| Compound | Symmetry | Case | Functional | Remark | Aluminum-27 nuclear quadrupole coupling eQV_zz/h [MHz] | Voronoi spin population of the atom [electrons] |
|---|---|---|---|---|---|---|
| wurtzite AlN | P63mc | vacancy of Al next to a vacancy of N, charge +3, spin 3/2, about Cs symmetry, nucleus: Al with 4 N at 1.87 to 1.90 Å, 1.9 Å from the atom with the most spin, mean of 2 alike | r²SCAN on HSE06 geometries | a state with opposed spins is lower; the ground state is unsure | 3.88 | 0.000 |
| alpha-Al₂O₃ | R3̄c, rhombohedral | interstitial Fe atom (Feᵢ), charge +3, spin 1/2, about Ci symmetry, nucleus: Al with 6 O at 1.80 to 2.10 Å, 2.85 Å from the atom with the most spin, mean of 2 alike, the lower in isotropic coupling's size of 2 such | PBEsol on HSE06 geometries | - | -2.87 | 0.001 |